First-principles data

## KLaHf2O6 (space group P4/mmm)
SevenNet-l3i5 (machine-learned potential) results
remark: without LO-TO splitting
top zone-centre optical mode: 749 1/cm